DFT results

compound  symmetry  case  method  calculated Eg [eV]
LaSc3S4  Pm-3m  (001) plane strained biaxially by -0.75%  HSE06  0.00